monoclinic ZrO₂ (space group #14), Ca_Zr-Hᵢ, energetically preferred configuration in each charge state
functional: DD-r²SCAN
remark: the pair may not be bound; not checked against measurements
relaxation volume (charge -3, Fermi level at the valence band top): 14.4 Å³
relaxation volume (charge -3, Fermi level at the conduction band bottom): 13.5 Å³
slope of the formation energy with tensile biaxial strain in the (001) plane (charge -3, Fermi level at the valence band top): -251 meV/%
slope of the formation energy with tensile strain under uniaxial stress along [100] (charge -3, Fermi level at the valence band top): -191 meV/%

diamond cubic Si (space group Fd-3m), Au on Si's site next to interstitial Cr, in its lowest form at each charge
functional: r2SCAN meta-GGA
relaxation volume (charge 0): 8.6 Å³
slope of the formation energy with tensile biaxial strain in the (001) plane (charge 0): -66 meV/%
slope of the formation energy with tensile strain under uniaxial stress along [110] (charge 0, minimum over orientations): -65 meV/%
slope of the formation energy with tensile strain under uniaxial stress along [110] (charge 0, maximum over orientations): 3 meV/%

theta-Al₂O₃, Hf_Al-N_O, energetically preferred configuration in each charge state
functional: r2SCAN meta-GGA
remark: not checked against measurements
relaxation volume (charge 0): 12.9 Å³
slope of the formation energy with tensile biaxial strain in the (001) plane (charge 0): -276 meV/%
slope of the formation energy with tensile strain under uniaxial stress along [100] (charge 0): -80 meV/%

wurtzite GaN (space group #186), Li_Ga-Mg_Ga, energetically preferred configuration in each charge state
functional: r2SCAN meta-GGA
remark: the pair may not be bound; not checked against measurements
relaxation volume (charge -2, Fermi level at the valence band top): 5.0 Å³
relaxation volume (charge -2, Fermi level at the conduction band bottom): -6.4 Å³
slope of the formation energy with tensile biaxial strain in the (001) plane (charge -2, Fermi level at the valence band top): -104 meV/%
slope of the formation energy with tensile strain under uniaxial stress along [100] (charge -2, Fermi level at the valence band top, minimum over orientations): -36 meV/%
slope of the formation energy with tensile strain under uniaxial stress along [100] (charge -2, Fermi level at the valence band top, maximum over orientations): -33 meV/%

4H-SiC, S_C-V_Si, energetically preferred configuration in each charge state
functional: r2SCAN meta-GGA
remark: the spin is unsure; not checked against measurements
relaxation volume (charge 0): 7.8 Å³
slope of the formation energy with tensile biaxial strain in the (001) plane (charge 0): -225 meV/%
slope of the formation energy with tensile strain under uniaxial stress along [100] (charge 0): -90 meV/%

diamond-cubic Ge, C_Ge-Ga_Ge, energetically preferred configuration in each charge state
functional: DD-r²SCAN
relaxation volume (charge -1, Fermi level at the valence band top): -26.7 Å³
relaxation volume (charge -1, Fermi level at the conduction band bottom): -34.5 Å³
slope of the formation energy with tensile biaxial strain in the (001) plane (charge -1, Fermi level at the valence band top): 160 meV/%
slope of the formation energy with tensile strain under uniaxial stress along [110] (charge -1, Fermi level at the valence band top, minimum over orientations): 78 meV/%
slope of the formation energy with tensile strain under uniaxial stress along [110] (charge -1, Fermi level at the valence band top, maximum over orientations): 80 meV/%

β-Ga₂O₃, Fe_Ga-S_O, energetically preferred configuration in each charge state
functional: HSE06 hybrid DFT
remark: not checked against measurements
relaxation volume (charge 0): 12.5 Å³

monoclinic HfO₂ (space group #14), Nb_Hf-Sr_Hf, energetically preferred configuration in each charge state
functional: r2SCAN meta-GGA
remark: not checked against measurements
relaxation volume (charge -2, Fermi level at the valence band top): 13.1 Å³
relaxation volume (charge -2, Fermi level at the conduction band bottom): 11.4 Å³